| Crystal | Symmetry | Case | Theory | Result |
|---|---|---|---|---|
| cubic CdO2 | Pa-3 | -1.2% biaxial strain in the (110) plane | HSE06 hybrid DFT | computed smallest direct gap 3.116 eV; energy relative to the unstrained cell 1.958 meV/atom; mean in-plane stress, positive in tension -2.073 GPa |
| ordered Ta₁.₇₅Nb₀.₂₅Mo | I4/mmm | - | DFT (PBEsol) | bulk modulus 228 GPa |
| TaNb₂S₂Se₄ | P3m1 | - | r²SCAN+rVV10 | lowest optical phonon at the zone centre (negative if imaginary) 21.40 cm⁻¹ |
| BaSrCu3O5 | Amm2 | -3% biaxial strain in the (001) plane | MACE-MPA-0 (machine-learned potential) | energy relative to the unstrained cell 12.74 meV/atom; mean in-plane stress, positive in tension -0.654 GPa |
| Ti₂ZnSb₃ | P-4m2 | - | LDA (VWN) | density of states within about 0.2 eV of the Fermi level 0.654 states/eV per atom |
| BaSr5Se3Te3 | Cm | - | HSE06 hybrid DFT | computed band gap 2.5 eV |
| KSrP | F-43m | - | DFT-LDA | lowest optical phonon at the zone centre (negative if imaginary) 136.1 cm⁻¹ |
| Cs₂AuGaH₆ | Cm | - | DFT (PBEsol) | energy of formation -0.2 eV/atom |
| WMo₂Pt | P4₂/mmc | lattice parameters set to TiMo₂Pt values | r²SCAN+D3(BJ)-ATM+SOC | density of states within about 0.2 eV of the Fermi level 0.906 states/eV per atom |
| Ca₂PdCuAl₄ | Amm2 | - | r²SCAN+SOC | density of states within about 0.2 eV of the Fermi level 0.366 states/eV per atom |
| Cu2ZnI2Cl2 | Cmm2 | - | PET-OMat-S+D3(BJ) (machine-learned potential) | volume 25 Å³/atom |
| KNa2POS3 | Cm | at 1.5 GPa | r2SCAN meta-GGA | longest distance from P to its first shell of neighbours 1.531 Å; change in volume -5.592 % |